Formula & Symmetry & Case & Method & Remark & m$_{e}$* [m₀] \\
\hline
LuScTa$_{2}$O$_{8}$ & No. 3 & under uniaxial strain of +2.25% in the [001] direction & GGA-PBE & doubtful & 2.34 \\
RbLaHfZrO$_{6}$ & No. 8 & [010], [001] shear strain component = +4.5% & GGA-PBE & doubtful & 0.78 \\